{"compound": "MoSi2-type Hf2Cu", "system": "-1.6% biaxial strain in the (001) plane", "method": "r2SCAN+SOC", "density of states within about 0.2 eV of the Fermi energy [states/eV per atom]": 0.449, "Fermi-surface average of v_F [10⁵ m/s]": 4.003}
{"compound": "Cs2SnClI5", "space_group": "I4mm", "system": "at 1 GPa", "method": "GGA-PBE", "lattice parameter along the a axis [Å]": 8.176, "lattice parameter c [Å]": 11.41, "crystal density [g/cm³]": 4.590, "mean nearest-neighbour distance [Å]": 3.059, "shortest center-to-vertex distance in the Cs coordination polyhedron [Å]": 4.053, "longest center-to-vertex distance in the Cs coordination polyhedron [Å]": 4.101}
{"compound": "Mg3Fe9O16", "space_group": "C222", "method": "PBE+U", "max. atomic spin moment m_s [μB]": 4.300}
{"compound": "Fe2Co4TlGa", "space_group": "R-3m", "method": "r²SCAN", "remark": "doubtful: it includes the strain energy of another functional's geometry", "heat of formation [eV per atom]": 0.05}
{"compound": "CdHgSe2", "space_group": "P3m1", "method": "HSE", "computed smallest direct gap [eV]": 0.642}
{"compound": "RuPd", "space_group": "Pm-3m", "method": "revTPSS", "density of states within about 0.2 eV of the Fermi energy [states/eV per atom]": 1.075, "Fermi-surface average of v_F [10⁵ m/s]": 4.887}
{"compound": "V2GeO", "space_group": "Cmmm", "method": "GGA-PBEsol", "longest center-to-vertex distance in the Ge coordination polyhedron [Å]": 2.612}
{"compound": "B-alpha CsSnI3", "experiment": "a = 6.219 Å (α, cubic perovskite, high-temperature phase, stable above 426 K)", "method": "r²SCAN", "crystal density [g/cm³]": 4.315, "mean nearest-neighbour distance [Å]": 3.380, "lattice parameter along the a axis [Å]": 6.243, "mean I-site bond distance (CN = 2) [Å]": 3.122}